Computed values

[r2SCAN on HSE06 geometries] ordered Hf0.5Zr0.5O2 (Pc, No. 7), Si–W defect pair (Si_Hf–W_Hf), polar orthorhombic phase, Hf and Zr in alternate (001) planes, charge +1, spin 1/2, about C1 symmetry, nucleus: W with 7 O at 1.87 to 2.36 Å, part of the defect and with the most spin (remark: transition-metal guests' couplings missed their lab check; the orbital term is left out, and may be large; the isotropic part lacks core polarization; in a test radical the isotropic part was over 25% off the all-electron value): axial part b of the tungsten-183 hyperfine interaction (A∥ = a_iso + 2b) = -30.9 MHz
[DD-PBE0 on HSE06 geometries] cubic diamond (carbon), substitutional W atom, charge +1, spin 1/2, about D2d symmetry, nucleus: W with 12 C at 1.86 to 2.60 Å, part of the defect and with the most spin (remark: transition-metal guests' couplings missed their lab check; the orbital term is left out, and may be large; the isotropic part lacks core polarization): axial part b of the tungsten-183 hyperfine interaction (A∥ = a_iso + 2b) = -28.4 MHz
[DD-PBE0 on HSE06 geometries] monoclinic hafnium dioxide, W–O defect pair (W_Hf–O_i), charge -1, spin 1/2, about C1 symmetry, nucleus: W with 8 O at 1.96 to 2.33 Å, part of the defect and with the most spin (remark: transition-metal guests' couplings missed their lab check; the orbital term is left out, and may be large; the isotropic part lacks core polarization): axial part b of the tungsten-183 hyperfine interaction (A∥ = a_iso + 2b) = 32.0 MHz
[PBEsol on HSE06 geometries] monoclinic ZrO2 (P21/c), W on Zr's site, charge 0, spin 1, about C1 symmetry, nucleus: W with 7 O at 2.02 to 2.20 Å, part of the defect and with the most spin (remark: transition-metal guests' couplings missed their lab check; the orbital term is left out, and may be large; the isotropic part lacks core polarization): axial part b of the tungsten-183 hyperfine interaction (A∥ = a_iso + 2b) = 9.39 MHz